First-principles data

| Formula | Space group | Theory | Enthalpy of formation [eV/atom] |
|---|---|---|---|
| Li3Mn2SnAs | P4mm | hybrid DFT (HSE06) | -0.50 |
| tetragonal Rb2NaGdCl6 | I4/m | DFT (r2SCAN) | -2.41 |
| rhombohedral MoCrB4 | R-3m | DFT (r2SCAN) | -0.38 |
| hexagonal Sr3CoO3I2 | P-6m2 | r²SCAN+U | -2.28 |
| K2Ba2W3O12 | C2 | DFT (r2SCAN) | -2.63 |
| monoclinic (SCl2F)(BF4) | Cm | r²SCAN+D4 | -1.94 |
| FeGe2S5 | Ccc2 | DFT (r2SCAN) | -0.37 |
| tetragonal TlAg2I3 | P-4m2 | r²SCAN+rVV10 | -0.40 |
| tetragonal Ta3Os4SiB2 | P4/mbm | DFT-PBE | -0.35 |
| K35F39 | P2/m | DFT (r2SCAN) | -2.76 |
| cubic CaAuSb | F-43m | DFT (r2SCAN) | -0.92 |
| monoclinic Ca2BeF6 | C2 | hybrid DFT (HSE06) | -3.82 |
| orthorhombic Y2O2(CO3) | Cmcm | DFT (r2SCAN) | -3.06 |
| monoclinic Nd3(OH)9·4H2O | Pm | r²SCAN+rVV10 | -1.69 |
| rhombohedral NaMgCd3P3 | R-3m | DFT (r2SCAN) | -0.41 |
| orthorhombic Ca2MnPdSi | Cmcm | DFT (r2SCAN) | -0.58 |
| orthorhombic CrFeAlB2 | Cmcm | DFT (r2SCAN) | -0.34 |
| orthorhombic Ni9O10 | Cmmm | r²SCAN+U | -1.08 |
| tetragonal ZnNi(CN)4 | P42/mcm | DFT (r2SCAN) | 0.17 |
| cubic MgHfH6 | Pm-3 | DFT-PBE | -0.15 |
| CaFeOSe | Pnma | DFT (r2SCAN) | -1.83 |
| Sr2HfZrO6 | Fm-3m | r²SCANh | -3.60 |
| tetragonal Sr2VReO6 | I4/mmm | DFT (r2SCAN) | -2.70 |
| Cs2BaSrBi2 | Pmn21 | r²SCAN+rVV10 | -0.91 |